{"formula": "α-Al2O3(0001) after fluorination, with 15.3 F atoms/nm² in bridge sites", "case": "surface Al atom (bonded to 2 F and 3 O, and to Si of the adsorbate; 0.7 Å below the adsorbate-free surface's top heavy atom) beside reacted SiH2 (turned into FH2Si (with F from the slab, on Al)), coverage 0.73 per nm²", "xc": "PBEsol ΔSCF on r2SCAN+rVV10 geometries", "remark": "its lab check passed, but had no case like this; its calibration, in a metal, may not carry over; other products may be lower", "Al 2p3/2 XPS binding energy referred to the vacuum level of the surface before adsorption and calibrated to a single measured peak [eV]": 80.66}